DFT results

At the LDA level, the non-polar Pbcn phase of HfO2 with 12.5% of the cations replaced by Sn (0 GPa, Hf28Sn4O64 quasirandom supercell, single configuration) (remark: not checked against measurements) shows a shortest edge length of the pseudo-cubic unit cell of 4.874 Å, a bpc (apc ≤ bpc ≤ cpc) of 5.146 Å and a longest pseudocubic lattice constant of 5.641 Å.
At the rev-vdW-DF2 level, the surface reaction CHCHCCH(ad) → CHCCH(ad) + CH(ad) on Si-terminated MoSi2(10-11) (hexagonal phase) (remark: not checked against measurements) shows a reaction energy at infinite separation of the adsorbed species of 0.08 eV.
According to harmonic transition-state theory on RPBE//rev-vdW-DF2, the elementary step Ta((CH3)3CNH)(NH3)* → Ta(NH3)* + (CH3)3CNH* over ε-TaN(10-11) with N termination has a log10 of the rate constant of the forward reaction in s⁻¹ at 200 °C of 3.8, a log10 of the rate constant of the forward reaction in s⁻¹ at 300 °C of 5.4, a log10 of the rate constant of the forward reaction in s⁻¹ at 400 °C of 6.6 and a log₁₀(k_−1/s⁻¹), reverse step, per site with θ = 1 for each reacting adsorbate, T = 300 °C of 4.5.
At the r2SCAN+rVV10 on rev-vdW-DF2 geometries level, an ordered monolayer of the silanetriol C11H26O4Si (O-H* + R-Si(OH)3 → O-Si(OH)2R* + H2O, R = 11-hydroxyundecyl) on α-quartz SiO2(0001) with 9.7 geminal silanols per nm² (3.25 molecules per nm², 2 per cell) (remark: not checked against measurements; the silanes aren't cross-linked; includes a rearrangement of the surface) shows a ΔE_rxn per molecule (vs uncoated surface + gas, negative if favourable) of -1.31 eV.
At the PBE0-D3(BJ) level, the gas-phase reaction Hf(CH3)2Cp2 → Hf(CH3)2Cp + Cp (remark: not checked against measurements) shows a reaction enthalpy at 298 K of 424.3 kJ mol⁻¹ and an entropy change of the reaction at 298 K and 1 bar of 243 J/(mol K).
At the r2SCAN level, the complex formed by substitutional niobium on the hafnium site and a hydrogen interstitial defect in monoclinic hafnium(IV) oxide (charge +1, C1 symmetry, local vibrational mode: the highest of 2, mainly a stretch of O-H) shows a proportion of the vibrational mode's kinetic energy localised on the hydrogen of the defect of 0.94 and a mode kinetic energy fraction on O at 0.98 Å from the defect's H of 0.06.
At the rev-vdW-DF2 level, Ir(111) with H at the transition state for inward diffusion (15.5 at./nm² of adsorbed H (9 per simulation cell), path linking the weakest-bound atom's most stable surface and subsurface (to 2.15 Å depth) sites, others as surface spectators) shows a signed vertical distance of H above the clean slab's top atoms of -0.50 Å, a distance between H and the closest Ir atom of 1.78 Å, a nearest-neighbor H–H distance between this atom and the rest of the layer of 2.31 Å and a Bader charge on H of -0.06 e.
According to r2SCAN-D4//PBE0-D3(BJ), the gas-phase reaction Hf(vinyl)(NMe2)3 → Hf(NMe2)3 + vinyl (remark: not checked against measurements) has a bond dissociation enthalpy, ΔH_298 of 345.8 kJ mol⁻¹.
At the HSE06 ΔSCF on r2SCAN+rVV10 geometries level, a surface Zn atom (bonded to 5 O; 1.2 Å below the adsorbate-free surface's top heavy atom; one of 2 alike) beside reacted H2S (split into SH (on Zn) and H (on O)) on hydroxylated wurtzite ZnO(0001), with 5.6 bridging OH per nm² (coverage 0.92 per nm²) (remark: its lab check passed, but had no case like this; the slab has an unscreened polarization field; the slab's own field lowers the top's lines by roughly 0.2 eV against the substrate's; other products may be lower) shows a ΔBE(Zn 2p3/2) vs. the substrate peak of 0.27 eV.
According to r2SCAN, the complex formed by substitutional aluminum on the zirconium site and substitutional fluorine on the oxygen site in ordered Hf0.5Zr0.5O2 (space group Pc) (polar orthorhombic phase, Hf and Zr in alternate (001) planes, charge 0, on the O site with 2 Zr at 2.04 to 2.16 Å and 1 Hf at 2.13 Å, atom: F with 1 Al at 1.98 Å, 1 Hf at 2.39 Å, 1 Zr at 2.44 Å and 1 O at 2.54 Å, part of the defect) has a ground-state q_Bader(F) of -0.86 e.
At the ωB97M-V//ωB97X-D3(BJ) level, gaseous GaMe3(NH3) (name: amminetrimethylgallium) (remark: not checked against measurements; the ion is at best metastable; a dipole-bound anion wouldn't show in this basis) shows an adiabatic EA with the anion optimized to a complex of weakly interacting fragments of -0.67 eV.
At the r2SCAN level, an O atom (bonded to 1 Ga and 2 Zn; to 1 In, 1 Ga and 2 Zn without the defect; 3.53 Å from the defect) at interstitial H (charge -1; as H on metal; nearest metals In at 1.8 Å, In at 2.0 Å, Ga at 2.7 Å, Zn at 2.7 Å and Zn at 3.0 Å) in amorphous InGaZnO4 (remark: not checked against measurements; a learned potential made the glass; usually not the lowest form at this charge; includes a lasting rearrangement of the glass; without the cell's charged background, about 0.2 eV higher per unit of positive charge; with the core hole its sign may differ) shows an initial-state ΔBE(O 1s) vs. the O mean in the defect-free film of -0.39 eV and a change in the atom's initial-state O 1s binding energy on introducing the defect of 0.11 eV.
According to r2SCAN on HSE06 geometries, substitutional antimony on the aluminum site in corundum (aluminum(III) oxide) (charge +1, spin 1/2, about C3 symmetry, nucleus: O with 3 Al at 1.85 to 1.97 Å and 1 Sb at 2.04 Å, 2.04 Å from the atom with the most spin, mean of 3 alike) (remark: this charge is never the stable one) has an oxygen-17 quadrupole coupling constant (QCC) of 2.60 MHz and a ∫(ρ↑ − ρ↓) dV over the atom's Voronoi cell of 0.157 electrons.
According to PBEsol, Cl at the Mo/TaN coincidence phase boundary, (110) plane of Mo against the N-terminated (0001) plane of WC-type TaN (solute coverage 1 atom per 1.05 nm², 15:14 coincidence cell, 0.4° rotation, TaN strained 1.4% and -0.7%) (remark: not checked against measurements; an idealized interface, with no sites tried inside the TaN) has an E_seg at the most favorable segregation site, relative to a substitutional site in bulk Mo (negative if bound) of -0.99 eV.
According to r2SCAN, Pt at the (10-12)[1-210] symmetric tilt grain boundary in hcp Ru (substituting for Ru 2.9 Å from the boundary plane, one solute atom per 0.69 nm²) (remark: this method missed its lab check) has a dopant or impurity segregation energy, bulk Ru substitutional site as zero (negative if trapped) of 0.00 eV.
At the ωB97X-D3(BJ) level, gaseous AuMe3⁻ (doublet, anion of: trimethylgold) shows an Au partial atomic charge (Hirshfeld) of 0.14 e, a lowest net Hirshfeld charge of an individual CH₃ ligand of -0.42 e, a maximum Hirshfeld charge on a single methyl ligand of -0.29 e, a Hirshfeld atomic spin population of gold of 0.47, a lowest net spin Nα − Nβ on one Me ligand (Hirshfeld partitioning) of 0.06 and a max Hirshfeld ρ_spin on one CH₃ ligand of 0.42.